First-principles data

| formula | case | method | remark | result |
|---|---|---|---|---|
| aqueous Al(OH)2(H2O)-PH2 + OH⁻ reaction (Al–P cleavage, AlP cluster model) | 3 additional explicit water molecules, 1 M etchant, hydrolysis | r2SCAN-D4/SMD//B3LYP-D4 | this method missed its lab check; the change with temperature is unreliable; the metal has fewer neighbors than in many solids, so may react far more easily than its film; the metal may hold too few waters; ωB97M-V's barriers on metals are below measured ones | log10 of the Eyring rate per bond in s⁻¹ (80 °C, 1 mol/L of etchant) 8.3 |
| aqueous reaction of HF with SiF3–NHSiH3 (a molecular model of silicon nitride) to cleave the Si–N linkage | etchant 1 mol dm⁻³, 1 additional explicit solvent water, associative mechanism | ωB97M-V/C-PCM//B3LYP-D4 | this method missed its lab check; the change with temperature is unreliable; rough, as its top isn't a saddle; ωB97M-V's Si-N barriers are far below those from measured etch rates | log10 of the Eyring rate per bond in s⁻¹ (80 °C, 1 mol/L of etchant) 2.0 |
| hydrolysis by water of the Si-Si bond of SiH3-SiH3 in aqueous solution (cluster model of silicon) | direct mechanism in pure water, no adduct, 2 extra explicit H2O | DLPNO-CCSD(T)/CBS//B3LYP-D4 plus ωB97M-V/SMD solvation | this method missed its lab check; the change with temperature is unreliable | log10 of the Eyring rate per bond in s⁻¹ (80 °C, in pure water) -12.1; log10 of the Eyring rate per bond in s⁻¹ (160 °C, in pure water) -8.9 |
| Si–Si bond-breaking reaction between HF2⁻ and Si(OH)3-Si(SiH3)(GeH3)2, a cluster model for SiGe, in water | associative pathway, 3 additional explicit waters, etchant concentration 1 mol/L | ωB97M-V/C-PCM//B3LYP-D4 | this method missed its lab check; the change with temperature is unreliable | log10 of the Eyring rate per bond in s⁻¹ (80 °C, 1 mol/L of etchant) 3.3 |
| aqueous-phase oxidation of GeH2(OH)-SGeH3 (a model cluster for GeS2) with H2O2 at the Ge-S bond | stepwise oxidative pathway, 1 M etchant, 3 added explicit waters | ωB97M-V/SMD//B3LYP-D4 | this method missed its lab check; the change with temperature is unreliable; B3LYP-D4 and ωB97M-V disagree, so the saddle may be misplaced; probably too high, as this functional overestimates saddles with a long O-O bond | log10 of the Eyring rate per bond in s⁻¹ (80 °C, 1 mol/L of etchant) -11.8 |
| the aqueous cleavage of the Si-O bond of SiF3-OAl(OH)3⁻ (a cluster model of a silicate of Al) by acid hydrolysis with H3O⁺ | 3 further explicit waters, etchant at 1 mol/L, associative path | LC-ωPBE-D3(BJ)/SMD//B3LYP-D4 | this method missed its lab check; the change with temperature is unreliable; the metal has fewer neighbors than in many solids, so may react far more easily than its film; the metal may hold too few waters; forms with a further bridge, which can be much lower, were left out | log10 of the Eyring rate per bond in s⁻¹ (80 °C, 1 mol/L of etchant) 5.9; log10 of the Eyring rate per bond in s⁻¹ (160 °C, 1 mol/L of etchant) 5.4 |
| aqueous-phase Ge–Ge cleavage reaction of GeH2(GeH3)-GeH3 (a cluster model for Ge) with HF | 1 extra explicit H2O, 1 M etchant, direct path, no adduct | r2SCAN-D4/SMD//B3LYP-D4 | this method missed its lab check; the change with temperature is unreliable; ωB97M-V's barriers for Ge and SiGe are far above those from measured etch rates | log10 of the Eyring rate per bond in s⁻¹ (80 °C, 1 mol/L of etchant) -16.2 |
| oxidation of the Ge–Si bond in SiGe (modeled by the cluster GeH2(OH)-SiH3) by H2O2 combined with HF in aqueous solution | extra explicit H2O: 3, etchant: 1 M and preassociated, oxidation: multistep | LC-ωPBE-D3(BJ)/SMD//B3LYP-D4 | this method missed its lab check; the change with temperature is unreliable; ωB97M-V's barriers for Ge and SiGe are far above those from measured etch rates | log10 of the Eyring rate per bond in s⁻¹ (80 °C, 1 mol/L of preassociated etchant) -6.0 |
| Si-O bond-breaking step in wet etching of low-k SiCOH (modeled by the Si(CH3)F2-OSiH3 cluster) by HF in water | associative pathway, 3 additional explicit waters, etchant concentration 1 mol/L | LC-ωPBE-D3(BJ)/SMD//B3LYP-D4 | this method missed its lab check; the change with temperature is unreliable | log10 of the Eyring rate per bond in s⁻¹ (80 °C, 1 mol/L of etchant) 3.3 |
| aqueous oxidation of the Si-As bond of SiH2(OH)-AsH2 (a cluster model of arsenic-doped silicon) by ClO⁻ | oxidation in a single elementary step, 1 molar etchant, 3 more waters included explicitly | LC-ωPBE-D3(BJ)/SMD//B3LYP-D4 | this method missed its lab check; the change with temperature is unreliable; only the oxidant's O transfer was searched, and its Cl transfer may be much faster | log10 of the Eyring rate per bond in s⁻¹ (80 °C, 1 mol/L of etchant) 5.3 |
| the aqueous cleavage of the Sn-O bond of Sn(OH)3-OSn(OH)3 (a cluster model of SnO2) by HF2⁻ with NH4⁺ | 3 further explicit waters, etchant at 1 mol/L, its parts already together, a path on which the metal first binds the new group | ωB97M-V/C-PCM//B3LYP-D4 | this method missed its lab check; the change with temperature is unreliable; the metal has fewer neighbors than in many solids, so may react far more easily than its film; the metal may hold too few waters; ωB97M-V's barriers on metals are below measured ones; forms with a further bridge, which can be much lower, were left out | log10 of the Eyring rate per bond in s⁻¹ (80 °C, 1 mol/L of preassociated etchant) 5.7 |
| Si-N bond breaking by aqueous N(CH3)4⁺/OH⁻ etchant in the Si nitride model cluster SiH(OH)2-NHSiH3 | with 3 extra water molecules treated explicitly, 1 mol L⁻¹ preassembled etchant, via an associative pathway | LC-ωPBE-D3(BJ)/SMD//B3LYP-D4 | this method missed its lab check; the change with temperature is unreliable; ωB97M-V's Si-N barriers are far below those from measured etch rates | log10 of the Eyring rate per bond in s⁻¹ (80 °C, 1 mol/L of preassociated etchant) 3.6 |
| the aqueous cleavage of the Si-Br bond of Si(SiH3)3-Br (a cluster model of silicon after a halogen's etch) by HF2⁻ | 6 further explicit waters, etchant at 1 mol/L, associative path | PBE0-D3(BJ)/SMD//B3LYP-D4 | this method missed its lab check; the change with temperature is unreliable | log10 of the Eyring rate per bond in s⁻¹ (80 °C, 1 mol/L of etchant) 6.8 |
| aqueous oxidation of the Si-H bond of SiH(CH3)2-H (a cluster model of hydrogen-rich SiC or SiCO) by H2O2 | oxidation in a single elementary step, 1 molar etchant, 3 more waters included explicitly | r2SCAN-D4/SMD//B3LYP-D4 | this method missed its lab check; the change with temperature is unreliable; another saddle is lower in this method | log10 of the Eyring rate per bond in s⁻¹ (80 °C, 1 mol/L of etchant) -5.2 |
| H2O2/HF-mediated oxidation of the Ge-Ge bond of GeH2(GeH3)-GeH3 (cluster model for Ge) in water | one-step oxidation by 1 molar preassociated etchant with 3 added explicit waters | ωB97M-V/SMD//B3LYP-D4 | this method missed its lab check; B3LYP-D4 and ωB97M-V disagree, so the saddle may be misplaced; probably too high, as this functional overestimates saddles with a long O-O bond; ωB97M-V's barriers for Ge and SiGe are far above those from measured etch rates | log10 of the Eyring rate per bond in s⁻¹ (25 °C, 1 mol/L of preassociated etchant) -16.2 |
| silicon nitride wet-etch step in which water, aided by HF, cleaves the Si-N bond of the model cluster Si(NHSiH3)3-NH2 in aqueous solution | associative pathway, 3 additional explicit waters, etchant concentration 1 mol/L | ωB97M-V/C-PCM//B3LYP-D4 | this method missed its lab check; the change with temperature is unreliable; another of the molecules may react from a side branch more easily; ωB97M-V's Si-N barriers are far below those from measured etch rates | log10 of the Eyring rate per bond in s⁻¹ (80 °C, 1 mol/L of etchant) 4.4 |
| H3PO4 attack on a MoO2(OH)-OMoO2OH cluster representing MoO3 with Mo–O bond rupture in aqueous medium | 4 additional explicit H₂O, etchant at 1 mol L⁻¹, path starting with binding of the new group at the metal center | LC-ωPBE-D3(BJ)/SMD//B3LYP-D4 | this method missed its lab check; the change with temperature is unreliable; the metal has fewer neighbors than in many solids, so may react far more easily than its film; the metal may hold too few waters; ωB97M-V's barriers on metals are below measured ones; forms with a further bridge, which can be much lower, were left out | log10 of the Eyring rate per bond in s⁻¹ (80 °C, 1 mol/L of etchant) 6.4; log10 of the Eyring rate per bond in s⁻¹ (160 °C, 1 mol/L of etchant) 7.0 |
| the aqueous cleavage of the Si-N bond of Si(OH)3-NHSiH3 (a cluster model of silicon nitride) by F⁻ | 2 further explicit waters, etchant at 1 mol/L, associative path | r2SCAN-D4/SMD//B3LYP-D4 | this method missed its lab check; the change with temperature is unreliable; ωB97M-V's Si-N barriers are far below those from measured etch rates | log10 of the Eyring rate per bond in s⁻¹ (80 °C, 1 mol/L of etchant) 5.4 |
| H2O, assisted by H3PO4, cleaving the Si-Si bond of Si(OH)2-Si in water on an edge of a ten-atom silicon cluster capped with H modelling a (100) surface | associative pathway, 3 additional explicit waters, etchant concentration 1 mol/L | PBE0-D3(BJ)/SMD//B3LYP-D4 | this method missed its lab check; the change with temperature is unreliable | log10 of the Eyring rate per bond in s⁻¹ (80 °C, 1 mol/L of etchant) -0.8; log10 of the Eyring rate per bond in s⁻¹ (160 °C, 1 mol/L of etchant) -0.5 |
| Si–O scission (cluster: Si(OSiH3)(CH3)2-OSiH3, model for: low-k OSG, etchant: aq. H2F3⁻) | associative pathway, 3 additional explicit waters, etchant concentration 1 mol/L | ωB97M-V/C-PCM//B3LYP-D4 | this method missed its lab check; the change with temperature is unreliable; a lower path may exist | log10 of the Eyring rate per bond in s⁻¹ (80 °C, 1 mol/L of etchant) -1.1 |
| reaction in which aqueous F⁻ cleaves the Si-H bond of SiH2(OH)-H | associative pathway, 3 additional explicit waters, etchant concentration 1 mol/L | DLPNO-CCSD(T)/CBS//B3LYP-D4 plus ωB97M-V/SMD solvation | this method missed its lab check; the change with temperature is unreliable | log10 of the Eyring rate per bond in s⁻¹ (80 °C, 1 mol/L of etchant) -2.5 |
| silicon nitride wet-etch step in which water, aided by NH3, cleaves the Si-N bond of the model cluster Si(NH2)2(OH)-NH2 in aqueous solution | with 3 extra water molecules treated explicitly, 1 mol L⁻¹ etchant, direct pathway involving no adduct | r2SCAN-D4/SMD//B3LYP-D4 | this method missed its lab check; the change with temperature is unreliable; ωB97M-V's Si-N barriers are far below those from measured etch rates | log10 of the Eyring rate per bond in s⁻¹ (80 °C, 1 mol/L of etchant) 4.2 |
| HCl attack on a GeH2(OH)-SeGeH3 cluster representing GeSe with Ge–Se bond rupture in aqueous medium | with 3 extra water molecules treated explicitly, 1 mol L⁻¹ preassembled etchant, via an associative pathway | ωB97M-V/C-PCM//B3LYP-D4 | this method missed its lab check; the change with temperature is unreliable | log10 of the Eyring rate per bond in s⁻¹ (80 °C, 1 mol/L of preassociated etchant) 1.4 |
| Ge–O scission of Ge(OH)F2–OSiH3 (cluster model of SiGe oxide) by H2O2 in aqueous solution, O–O bond conserved | associative pathway, 3 additional explicit waters, etchant concentration 1 mol/L | ωB97M-V/C-PCM//B3LYP-D4 | this method missed its lab check; the change with temperature is unreliable; another of the molecules may react from a side branch more easily | log10 of the Eyring rate per bond in s⁻¹ (80 °C, 1 mol/L of etchant) 6.5 |
| oxidation of the Si–Ge bond in SiGe (modeled by the cluster Si(GeH3)2(OH)-GeH3) by H2O2 combined with HF in aqueous solution | extra explicit H2O: 3, etchant: 1 M and preassociated, oxidation: multistep | LC-ωPBE-D3(BJ)/SMD//B3LYP-D4 | this method missed its lab check; the change with temperature is unreliable; a structure keeps a stray imaginary mode; ωB97M-V's barriers for Ge and SiGe are far above those from measured etch rates | log10 of the Eyring rate per bond in s⁻¹ (80 °C, 1 mol/L of preassociated etchant) -4.9 |
| the aqueous cleavage of the Hf-O bond of Hf(OH)3-OHf(OH)3 (a cluster model of HfO2) by acid hydrolysis with H3O⁺ | 4 further explicit waters, etchant at 1 mol/L, hydrolysis | ωB97M-V/C-PCM//B3LYP-D4 | this method missed its lab check; the change with temperature is unreliable; the metal has fewer neighbors than in many solids, so may react far more easily than its film; the metal may hold too few waters; ωB97M-V's barriers on metals are below measured ones; forms with a further bridge, which can be much lower, were left out | log10 of the Eyring rate per bond in s⁻¹ (80 °C, 1 mol/L of etchant) 2.7; log10 of the Eyring rate per bond in s⁻¹ (160 °C, 1 mol/L of etchant) 4.5 |
| H3PO4-mediated Si–N bond breaking with H3O⁺ participation in the Si(OH)3-N(SiH3)2 cluster model of SiN_x in aqueous media | with 3 extra water molecules treated explicitly, 1 mol L⁻¹ preassembled etchant, via an associative pathway | PBE0-D3(BJ)/SMD//B3LYP-D4 | this method missed its lab check; the change with temperature is unreliable; ωB97M-V's Si-N barriers are far below those from measured etch rates | log10 of the Eyring rate per bond in s⁻¹ (80 °C, 1 mol/L of preassociated etchant) 1.8; log10 of the Eyring rate per bond in s⁻¹ (160 °C, 1 mol/L of preassociated etchant) 1.8 |
| aqueous-phase oxidation of AlCl2(H2O)-NH2 (a model cluster for AlN) with H2O2 at the Al-N bond | stepwise oxidative pathway, 1 M etchant, 3 added explicit waters | DLPNO-CCSD(T)/CBS//B3LYP-D4 plus ωB97M-V/SMD solvation | this method missed its lab check; the change with temperature is unreliable; B3LYP-D4 and ωB97M-V disagree, so the saddle may be misplaced; the metal has fewer neighbors than in many solids, so may react far more easily than its film; the metal may hold too few waters; ωB97M-V's barriers on metals are below measured ones | log10 of the Eyring rate per bond in s⁻¹ (80 °C, 1 mol/L of etchant) -13.0 |
| the aqueous cleavage of the Ge-Ge bond of Ge(OGeH3)2(GeH3)-GeH3 (a cluster model of germanium under its native oxide) by HF | 3 further explicit waters, etchant at 1 mol/L, associative path | LC-ωPBE-D3(BJ)/SMD//B3LYP-D4 | this method missed its lab check; the change with temperature is unreliable; rough, as its top isn't a saddle; ωB97M-V's barriers for Ge and SiGe are far above those from measured etch rates | log10 of the Eyring rate per bond in s⁻¹ (80 °C, 1 mol/L of etchant) -10.0 |
| NH3 attack on an Al(OH)2(H2O)-NHAl(OH)2(H2O) cluster representing AlN with Al–N bond rupture in aqueous medium | 3 additional explicit H₂O, etchant at 1 mol L⁻¹, path starting with binding of the new group at the metal center | PBE0-D3(BJ)/SMD//B3LYP-D4 | this method missed its lab check; the metal has fewer neighbors than in many solids, so may react far more easily than its film; the metal may hold too few waters; ωB97M-V's barriers on metals are below measured ones; forms with a further bridge, which can be much lower, were left out | log10 of the Eyring rate per bond in s⁻¹ (25 °C, 1 mol/L of etchant) 1.5 |
| aqueous cleavage of the Sn-O bond of Sn(OH)3-OSn(OH)2CH3 (a cluster model of a tin-oxo resist) by H2O2 (keeping its O-O bond) | 3 additional explicit H₂O, etchant at 1 mol L⁻¹, path starting with binding of the new group at the metal center | PBE0-D3(BJ)/SMD//B3LYP-D4 | this method missed its lab check; the metal has fewer neighbors than in many solids, so may react far more easily than its film; the metal may hold too few waters; ωB97M-V's barriers on metals are below measured ones; forms with a further bridge, which can be much lower, were left out | log10 of the Eyring rate per bond in s⁻¹ (25 °C, 1 mol/L of etchant) 5.2 |
| the aqueous oxidation of the In-N bond of InCl2(H2O)-NH2 (a cluster model of InN) by Br2 | 3 further explicit waters, etchant at 1 mol/L, multistep oxidation | PBE0-D3(BJ)/SMD//B3LYP-D4 | this method missed its lab check; the change with temperature is unreliable; rough, as its top isn't a saddle; the metal has fewer neighbors than in many solids, so may react far more easily than its film; the metal may hold too few waters; ωB97M-V's barriers on metals are below measured ones | log10 of the Eyring rate per bond in s⁻¹ (80 °C, 1 mol/L of etchant) 0.6 |